Computed values

When Li3AuH4O4 [Cm] is calculated with PBE+D3(BJ), the ΔHf is -1.30 eV per atom.